| formula | symmetry | system | functional | remark | result |
|---|---|---|---|---|---|
| monoclinic HfO2 | P21/c | S on O's site next to Ti on Hf's site, charge 0, on the O site with 4 Hf at 2.14 to 2.25 Å, atom: Hf with 6 O at 2.02 to 2.26 Å and 1 S at 2.48 Å, 2.5 Å from the defect | r2SCAN ΔSCF | such values missed their lab check, which had only other elements; the frozen core may make Hf's shifts 10 to 20% too large | Hf 4f core-level shift (CLS) referenced to the ideal bulk crystal -0.38 eV; initial-state term of ΔEB(Hf 4f) (defective minus perfect crystal) -0.25 eV; final-state relaxation contribution to the Hf 4f BE shift from the perfect-lattice value -0.13 eV |
| amorphous HfO2 film on amorphous Al2O3 | - | Hf atom (bonded to 1 H at 1.90 Å and 7 O at 2.00 to 2.73 Å; bonded to the added H; 1.1 Å into the amorphous HfO2 from the interface) at interstitial H (charge -1; 0.2 Å into the amorphous HfO2 from the interface) in a stack | r2SCAN ΔSCF on HSE06 geometries | atoms' shifts narrowly missed their lab check; one small model of the interface; includes a wider rearrangement of the stack; the frozen core made Hf's shifts 21% too large in test molecules | ΔBE (Hf 4f, same atom, with defect minus without) -0.61 eV |